Simulation summary

- benzaldehyde adsorbed on bare θ-TaN(0001), ending in Ta, molecularly adsorbed at 1.12 per nm²: rev-vdW-DF2 (remark: the surface is metastable, as it has a lower form) minimum O-Ta distance between adsorbate O and surface Ta 1.99 Å
- iPrOH adsorbed on bare Ta(110), molecularly adsorbed at 0.81 per nm²: rev-vdW-DF2 (remark: at best metastable, as a reacted form is lower in r2SCAN+rVV10) minimum O-Ta distance between adsorbate O and surface Ta 2.38 Å